First-principles data

Formula, Space group, Case, Theory, Remark, Δω_harm (¹⁴N → ¹⁵N at the defect N) [cm-1]
MgO, Fm-3m, "nearest-neighbor Na_Mg–N_O pair, charge +4, Cs symmetry, local vibrational mode: the highest of 3", DFT (r2SCAN), "its lab check passed, but had no case like this", -22.1